Calculated properties

hexagonal CuS(0001) on a tetragonal Bi2O2Se(101) substrate by r2SCAN+rVV10 (remark: this method failed a lab check: work of separation) → work of separation per unit area 0.51 J/m^2